{"compound": "Fe7Co", "space_group": "Fm-3m", "method": "r²SCAN", "remark": "doubtful", "volume per atom [A^3/atom]": 12.0}
{"compound": "TiCaBr5", "space_group": "C2/c", "method": "GGA-PBEsol", "volume per atom [A^3/atom]": 30.1}
{"compound": "InGaP2", "space_group": "P3m1", "method": "GGA-PBEsol", "volume per atom [A^3/atom]": 22.7}
{"compound": "Mg6RhPt5", "space_group": "Cmmm", "method": "PET-MAD-S 1.6 (machine-learned potential)", "volume per atom [A^3/atom]": 15.3}
{"compound": "CuPdLa2O6", "space_group": "R-3", "method": "r²SCAN", "volume per atom [A^3/atom]": 12.2}
{"compound": "Pt2TbSi2", "space_group": "I4/mmm", "method": "GGA-PBEsol", "volume per atom [A^3/atom]": 16.8}
{"compound": "AlIn6N7", "space_group": "I4/mmm", "method": "GGA-PBEsol", "volume per atom [A^3/atom]": 12.1}
{"compound": "Hf2Mn", "space_group": "I4/mmm", "method": "vdW-DF-cx", "volume per atom [A^3/atom]": 17.3}